Computed values

HSE06 predicts that the (110) surface of Ti4CoZn3 [P4/mmm] (4.3 Å film) has a calculated band gap of 0.00 eV. r2SCAN predicts that NbW [Amm2] has an average volume per atom of 16.8 Å^3/atom. PBEsol gives a neutral Nb vacancy (site 2 of 5) in Nb14VSn [P4/mmm] (32-atom cell, from the pure elements) a ΔE_f of 2.36 eV. HSE06 predicts that a 2D slab of Cu2MoSe4 [I-42m, No. 121] (3 layers) has an electron affinity of 4.20 eV. r²SCAN+rVV10 gives Y substituting for Sr in BaSrMnO4 [I4mm] (1 in 4) (remark: doubtful: it includes the strain energy of another functional's geometry) a ΔE_sub of -1.82 eV. HSE06 gives InO8ScW2 [P-3m1, No. 164] a lattice parameter along the a axis of 5.853 Å, a c-axis length of 7.548 Å, a density of 4.860 g/cm³, an average nearest-neighbor distance of 1.901 Å and a mean interatomic distance between tungsten and its 4 nearest neighbouring atoms of 1.777 Å. r2SCAN gives Nb substituting for Ta in TaSi3C4 [Amm2] (1 in 4) a ΔE_sub of 0.13 eV. HSE06 predicts that a substitutional Co impurity at the Pt site (CoPt) in AlGaPt2Sr [I-4m2, No. 119] (1 in 10) has a ΔE_sub of 3.04 eV. r2SCAN gives In4LiMgSr6 [C2/m, No. 12] an average volume per atom of 34.4 Å^3/atom. r²SCAN+SOC gives a substitutional Sn impurity at the Sb site (SnSb) in CSbTi6 [R-3, No. 148] (1 in 4) a ΔE_sub of 0.43 eV. SG4 gives the Al2CoCuRu2(101) surface [P4/mmm, No. 123] (8.3 Å film) (remark: doubtful: it includes the strain energy of another functional's geometry) a surface energy of 2.72 J m-2. HSE06 predicts that the CuNb2Si2(100) surface [Immm, No. 71] (7.3 Å film) has a DOS within ~0.2 eV of E_F of 0.469 states/eV per atom.